Calculated properties

Q: What does LDA give for substitutional boron on the silicon site (BSi) (site 4 of 5) in SnSi5 (P-3m1) (sublattice concentration 1/30)?
A: The density of states N(E) averaged over approximately EF ± 0.4 eV is 0.077 states/eV per atom.